r²SCAN run on MgGeN2 [#156] finished: lattice parameter a = 3.209 Å, lattice parameter c = 5.352 Å, mass density = 4.348 g cm⁻³, avg. NN distance rNN = 1.873 Å [measured: MgGeN2 (Pna21): density 4.41 g/cm³ (X-ray density, X-ray powder diffraction)]
r²SCAN run on Sn2Ge2SSe3 [#160], +0.75% uniaxial strain along [11-20] finished: lattice parameter a = 4.019 Å, lattice parameter c = 43.27 Å, mass density = 5.338 g cm⁻³, avg. NN distance rNN = 2.698 Å, d_min(Sn–first shell) = 2.695 Å, distance from tin to the furthest atom in its first coordination sphere = 3.331 Å
r²SCAN run on Pb2SnS3 [#71] finished: lattice parameter a = 4.186 Å, unit cell dimension b = 5.925 Å, lattice parameter c = 12.57 Å, mass density = 6.705 g cm⁻³, avg. NN distance rNN = 2.939 Å
r²SCAN run on Ru2IrSi3 [#123] finished: lattice parameter a = 2.956 Å, lattice parameter c = 8.696 Å, mass density = 10.46 g cm⁻³, avg. NN distance rNN = 2.532 Å
r²SCAN run on AlRhF6 [#148] finished: lattice parameter a = 4.851 Å, lattice parameter c = 13.09 Å, mass density = 4.555 g cm⁻³, avg. NN distance rNN = 1.829 Å, d_min(F–first shell) = 1.807 Å, distance from fluorine to the furthest atom in its first coordination sphere = 1.981 Å
HSE run on Li2RaGeSe4 [#121], -1.6% biaxial strain in the (001) plane finished: lattice parameter a = 6.924 Å, lattice parameter c = 8.824 Å, mass density = 4.933 g cm⁻³, avg. NN distance rNN = 2.546 Å, d_min(Ra–first shell) = 3.324 Å, distance from radium to the furthest atom in its first coordination sphere = 3.546 Å
r²SCAN run on Co4PtNi [#191], at 9 GPa finished: lattice parameter a = 3.990 Å, lattice parameter c = 4.928 Å, mass density = 11.96 g cm⁻³, avg. NN distance rNN = 2.357 Å, d_min(Co–first shell) = 2.304 Å, distance from cobalt to the furthest atom in its first coordination sphere = 2.637 Å
r²SCAN run on Pb3Sn2SeTe4 [#107], at 3 GPa finished: lattice parameter a = 4.442 Å, lattice parameter c = 31.37 Å, mass density = 7.771 g cm⁻³, avg. NN distance rNN = 3.089 Å, d_min(Pb–first shell) = 3.081 Å, distance from lead to the furthest atom in its first coordination sphere = 3.242 Å
r²SCAN run on BeAl2Te3Se [#1] finished: lattice parameter a = 5.763 Å, unit cell dimension b = 5.777 Å, lattice parameter c = 7.041 Å, mass density = 4.527 g cm⁻³, avg. NN distance rNN = 2.411 Å, d_min(Te–first shell) = 2.473 Å
r²SCAN run on stannite Cu2CdSnSe4 finished: lattice parameter a = 5.852 Å, lattice parameter c = 11.47 Å, mass density = 5.699 g cm⁻³, avg. NN distance rNN = 2.471 Å [measured: a = 5.834 Å (tetragonal), density 5.77 g/cm³ (tetragonal, calculated from lattice parameters, X-ray)]
r²SCAN run on InGa5Bi6 [P3m1] finished: lattice parameter a = 4.551 Å, lattice parameter c = 22.17 Å, mass density = 7.171 g cm⁻³, avg. NN distance rNN = 2.762 Å, d_min(Bi–first shell) = 2.745 Å, distance from bismuth to the furthest atom in its first coordination sphere = 2.913 Å
r2SCAN+D3(BJ) run on HRhS2 [#31] finished: lattice parameter a = 3.540 Å, unit cell dimension b = 7.634 Å, lattice parameter c = 4.627 Å, mass density = 4.463 g cm⁻³, avg. NN distance rNN = 1.846 Å
r²SCAN run on Ag2HgPbTe4 [I-42m] finished: lattice parameter a = 6.554 Å, lattice parameter c = 12.98 Å, mass density = 6.757 g cm⁻³, avg. NN distance rNN = 2.799 Å
r²SCAN run on AlB2-type MgB2 [P6/mmm] finished: lattice parameter a = 3.069 Å, lattice parameter c = 3.497 Å, mass density = 2.673 g cm⁻³, avg. NN distance rNN = 2.011 Å, average distance between Mg and its 12 nearest neighbours = 2.490 Å [measured: a = 3.084, c = 3.526 Å (polycrystal, undoped Fe-sheathed tape, minor MgO, XRD), density 2.62 g/cm³ (X-ray density)]
r²SCAN run on MgZn2S3 [#119] finished: lattice parameter a = 3.868 Å, lattice parameter c = 16.45 Å, mass density = 3.389 g cm⁻³, avg. NN distance rNN = 2.358 Å, d_min(S–first shell) = 2.342 Å, distance from sulfur to the furthest atom in its first coordination sphere = 2.426 Å
r²SCAN run on Ge5SSe3Te [#160], +0.5% biaxial strain in the (0001) plane finished: lattice parameter a = 3.966 Å, lattice parameter c = 52.94 Å, mass density = 5.249 g cm⁻³, avg. NN distance rNN = 2.649 Å, d_min(Te–first shell) = 2.763 Å, distance from tellurium to the furthest atom in its first coordination sphere = 3.262 Å